B in place of one Ti atom 0.2 Å below the TiN(100) surface, B relaxes off the site by rev-vdW-DF2 (remark: run without spin, though it may be magnetic) → distance from B to the nearest Ti 2.37 Å